Simulation summary

With r2SCAN+rVV10, we obtain for C24H28N2O4 (space group C2/c, No. 15) a calculated bandgap energy of 1.82 eV.

Calculations on Hf3ZrS5Te3 (space group P3m1, No. 156) (+1.6% biaxial strain parallel to (0001)) with sX-LDA (remark: doubtful: the gap is so narrow that the bands may be crossed or inverted) yield a calculated bandgap energy of 0.02 eV.